Simulation summary

Compound	Space group	System	Method	Remark	Result	expt.
Cu8Se	I4/mmm, no. 139	(100) facet, film thickness 7.8 Å	optPBE-vdW	doubtful: the cells may differ in a second way, such as a distortion that only some of them made, so their differences needn't come from the stated change	electron work function 5.00 eV	-
YRh2NiB	P2/m, no. 10	point defect Ga_B, sublattice concentration 1/6	r2SCAN	-	unit-cell parameter a 4.019 angstrom; length of lattice vector b 4.247 angstrom; c 4.241 angstrom; average of the 6 shortest interatomic distances from the doping site 2.295 angstrom; relative variation of the volume per atom 4.278 %	-
LaIr2Ge2	P4/nmm, no. 129	-	r2SCAN	-	unit-cell parameter a 4.289 angstrom; c 10.17 angstrom	a = 4.273, c = 10.134 Å (CaBe2Ge2 type)
Rh2AgZn3	P4/mmm, no. 123	(101) facet, film thickness 11.5 Å	r2SCAN	-	electron work function 4.06 eV	-